| crystal | symmetry | case | method | result |
|---|---|---|---|---|
| tetragonal ScBa2BiO6 (scandium barium bismuth oxide) | P4/mmm, No. 123 | ordering with P4/mmm symmetry, 33% of pairs unlike | r²SCAN+rVV10 | computed energy band gap 0.0 eV |
| tetragonal Si2C3 | I-4m2, No. 119 | uniaxially strained by +2.4% along [001] | LAK | computed direct gap Eg,dir 2.475 eV |
| E-phase TiNiSi | - | under biaxial strain of -1.5% in the (010) plane | LDA | N(E) within ~0.4 eV of EF 0.547 states/eV per atom |
| trigonal InGaAl2N4 (indium gallium aluminum nitride) | P3m1, No. 156 | under biaxial strain of +2% in the (0001) plane | HSEsol | computed direct gap Eg,dir 2.310 eV |